Simulation summary

BeGeO₄Sr (010) (Cc, monoclinic)
functional: r2SCAN
surface energy: 1.3 J/m2

CaCs₂H₅Na (101) (I4mm, tetragonal)
functional: r2SCAN+rVV10
surface energy: 0.2 J/m2

Os₂SeTe₃ (001) (P2₁, monoclinic)
functional: r2SCAN+rVV10
surface energy: 1.2 J/m2

Ni2AlSi (P63/mmc), (10-13) surface, no spin
functional: r2SCAN
surface energy: 1.9 J/m2

Ag₅Cu₃Pt₈ (011̄2) (R3̄m, rhombohedral)
functional: r2SCAN+rVV10
surface energy: 1.7 J/m2

Ag₅Bi₅Ca₂FGe₅HOSe₁₆ (001) (P2₁/m, monoclinic)
functional: r2SCAN+rVV10
surface energy: 0.4 J/m2

Y6Ni23 (Fm-3m), (100) surface
functional: r2SCAN
surface energy: 1.8 J/m2

CoMnTi (103) (Imma, orthorhombic)
functional: r2SCAN
surface energy: 2.4 J/m2

Cd₄O₅Zn (001) (Cmc2₁, orthorhombic)
functional: r2SCAN+rVV10
surface energy: 0.9 J/m2

KNaNb₂Te₄ (0001) (P3̄m1, trigonal)
functional: r2SCAN+rVV10
remark: may be polar
surface energy: 0.9 J/m2

CdCu₂Ge₃S₈ (11̄0) (P1, triclinic), alternative termination
functional: r2SCAN
remark: may be polar
surface energy: 0.4 J/m2

AuGa₂LiO₄ (011̄2) (P3̄m1, trigonal)
functional: r2SCAN
surface energy: 0.9 J/m2

AlVO₄ (aluminum vanadate) (Cmcm, orthorhombic), (011)-oriented surface
functional: r2SCAN+rVV10
surface energy: 0.9 J/m2

CoRbSe₂ (130) (C2/c, monoclinic)
functional: r2SCAN+rVV10
surface energy: 0.3 J/m2

Ca₂HfO₄ (101) (Pbam, orthorhombic)
functional: r2SCAN
surface energy: 1.2 J/m2

Mg2Ni3Pt (P63/mmc), (21-30) surface
functional: r2SCAN
surface energy: 1.7 J/m2

Cd₃MgSe₁₆Y₈ (110) (P4̄m2, tetragonal)
functional: r2SCAN+rVV10
surface energy: 0.6 J/m2

CMgNRe (101̄0) (P6₃mc, hexagonal)
functional: r2SCAN+rVV10
surface energy: 3.1 J/m2

AsCuIn₂Te₂ (116) (I4̄m2, tetragonal)
functional: r2SCAN+rVV10
surface energy: 0.5 J/m2

Na3SbO4 (P2/c), (10-1) surface
functional: r2SCAN
surface energy: 0.7 J/m2

LiCl·H₂O (100) (Cmcm, orthorhombic)
functional: r2SCAN+rVV10
surface energy: 0.2 J/m2

Pb2Ir2O7 (Fd-3m), (331) surface
functional: r2SCAN
remark: may be polar
surface energy: 1.2 J/m2

Rh₂SbSi (001) (P2₁/m, monoclinic)
functional: PBEsol
surface energy: 1.1 J/m2

CaO₂Pd (001) (P4/mmm, tetragonal)
functional: r2SCAN+rVV10
surface energy: 1.1 J/m2